First-principles data

We ran rev-vdW-DF2//r2SCAN+rVV10 on MoCl5 adsorbed on a full inhibitor layer of butanoic acid (bound by nPrCOOH + OH* → C4H7O2* + H2O; 3.4 per nm²), less one molecule per cell, on a-SiO2 with an OH site density of 4.1 sites/nm² (surface cell area 1.45 nm²) (remark: not checked against measurements; one patch of a glass that a learned potential made; the slab has a lower form) and found that its molecular adsorption energy (negative if bound) is -1.03 eV.